Computed values

formula; space group; system; theory; polycrystalline longitudinal elastic wave velocity v_l [km/s]; shear sound speed (polycrystalline) [km/s]; elastic-constant Debye temperature T_D [K]; lab value
HfC; Fm-3m; on the lattice of TaC; MACE-MPA-0 (machine-learned potential); 7.323; 4.304; 635.5; unstrained HfC (NaCl type, Fm-3m): Debye temperature 552 K (from elastic constants)